First-principles data

Formula, Symmetry, Functional, Result, expt.
MnLi₂TeO₆, P-31c, r2SCAN+U, calculated density 4.70 g cm⁻³; energy above the convex hull of competing phases -39 meV per atom, -
Be₄Ru₄La, P4₂/n, r²SCAN, calculated density 7.62 g cm⁻³; cohesive energy per atom 5.08 eV per atom; N(EF) 0.73 per eV per atom, -
CsPdF4, P4/mbm, r²SCAN, calculated density 5.04 g cm⁻³; energy above the convex hull of competing phases 30 meV per atom; cohesive energy per atom 3.47 eV per atom, -
WSrBa₂O₆, C2/m, r²SCAN, calculated density 6.73 g cm⁻³; energy above the convex hull of competing phases -37 meV per atom; cohesive energy per atom 6.08 eV per atom, -
CuFe₃K₂As₄, Ima2, r2SCAN+rVV10, calculated density 4.84 g cm⁻³; energy above the convex hull of competing phases 9 meV per atom; cohesive energy per atom 3.65 eV per atom; N(EF) 0.42 per eV per atom, -
Al₂RaPo₄, Cccm, r2SCAN+rVV10, calculated density 6.76 g cm⁻³; energy above the convex hull of competing phases -52 meV per atom; cohesive energy per atom 3.47 eV per atom, -
ZrB3, R-3m, r²SCAN, calculated density 4.63 g cm⁻³; energy above the convex hull of competing phases 399 meV per atom; cohesive energy per atom 6.46 eV per atom; N(EF) 0.37 per eV per atom, -
rutile MgF₂, -, r²SCAN, calculated density 3.18 g cm⁻³; energy above the convex hull of competing phases -3803 meV per atom; cohesive energy per atom 4.99 eV per atom, "density = 3.148 g/cm³ (sellaite, artificial material), cohesive energy = 1471 kJ/mol (atomization energy of the solid, per formula unit)"